Al6NbTa (010) surface in C2/m, monoclinic, film thickness 7.7 Å by r²SCAN → work function 4.39 eV
pyrite-type nickel disulfide, Se_S defect, sublattice concentration 1/16 by DFT-LDA (remark: doubtful: it includes the strain energy of another functional's geometry) → substitution energy 0.65 eV
rubidium carbonate (10-11) surface in P6_3/mcm, hexagonal, film thickness 6.1 Å by MS2 (remark: doubtful: it includes the strain energy of another functional's geometry) → surface energy 0.23 J/m²
Bi2SnZn (11-20) surface in R3m, rhombohedral, film thickness 6.9 Å by PET-OMat-S (machine-learned potential) → surface energy 0.28 J/m²
rock-salt tantalum carbide (001) surface in Fm-3m, cubic, film thickness 8.9 Å by GGA-PBEsol → surface energy 1.83 J/m² [measured: TaC (phase not stated): mean surface energy = 1.29 J/m² (1373 K)]
AlCu6Ti in Pmm2, orthorhombic, neutral Al_Ti defect, 32 atoms per supercell, pure elements as reference by MACE-MPA-0 (machine-learned potential) → defect formation energy -0.57 eV
beta-germanium nitride (0001) surface in P6_3/m, hexagonal, film thickness 7.7 Å by PET-MAD-S 1.6 (machine-learned potential) → surface energy 2.27 J/m²
B4 magnesium oxide (10-10) surface, film thickness 14.3 Å by MS2 (remark: doubtful: it includes the strain energy of another functional's geometry) → surface energy 1.46 J/m² [measured: MgO (Fm-3m): mean surface energy = 1.2 J/m² (approximate)]